[the study of a defect in DD-RSH-CAM (with r2SCAN's lattice and size correction)] MgIn2N2 (R-3m), H_i center: formation energy of interstitial H⁺ at the valence-band top, from H2 gas, by DD-RSH-CAM = -0.45 eV